Calculated properties

Formula & Space group & measured & Theory & Result \\
\hline
SiS$_2$ & P2$_1$/c & SiS2 (orthorhombic, Ibam): density = 2.04 g/cm³ & r²SCAN+D4 & density 2.21 g/cm³; energy above competing phases -457 meV/atom \\
W2Al3Ge & P1 & - & DFT-r2SCAN & density 9.61 g/cm³; energy above competing phases 48 meV/atom; cohesive energy 5.19 eV/atom; states at Fermi level 0.23 per eV per atom \\
Zr$_5$N$_2$ & R$\bar{3}$m & - & DFT-r2SCAN & density 6.59 g/cm³; energy above competing phases 62 meV/atom; cohesive energy 6.55 eV/atom; states at Fermi level 0.82 per eV per atom \\
Bi$_3$Ba$_5$O & Fmmm & - & DFT-r2SCAN & density 6.24 g/cm³; energy above competing phases 0 meV/atom; cohesive energy 3.78 eV/atom \\
Sc$_2$GeO$_5$ & C2/c & - & r²SCAN+rVV10 & density 4.00 g/cm³; energy above competing phases 15 meV/atom; cohesive energy 6.51 eV/atom \\
TaNiO$_4$ & P2/c & - & DFT-r2SCAN & density 8.17 g/cm³; energy above competing phases 65 meV/atom; cohesive energy 6.18 eV/atom \\
PtRh$_4$Sr$_2$B$_4$ & Fmmm & - & DFT-r2SCAN & density 8.66 g/cm³; energy above competing phases -19 meV/atom; cohesive energy 5.73 eV/atom; states at Fermi level 0.09 per eV per atom \\
AlVMn$_2$ & Fm$\bar{3}$m & - & DFT-r2SCAN & density 5.62 g/cm³; cohesive energy 4.04 eV/atom; states at Fermi level 0.418 per eV per atom \\